formula; space group; case; theory; result
WVS4; -; 2D form, biaxial in-plane strain ε = +1.6%; DFT (r2SCAN); "N(E) within ~0.2 eV of EF 0.420 states/eV per atom; ΔE vs. the undeformed cell 7.605 meV atom⁻¹; avg. in-plane σ2D (tension > 0) 2.483 N/m"
tetragonal Ni4AgCuSn2; No. 123; [100], [001] shear strain component = +1.5%; DFT (LDA); N(E) within ~0.2 eV of EF 0.612 states/eV per atom